DFT results

At the DFT (PBEsol) level, Hg_Cd in cubic perovskite cesium cadmium fluoride (substituted fraction x = 1/8) (remark: doubtful: it includes the strain energy of another functional's geometry) shows a substitution energy of 2.35 eV.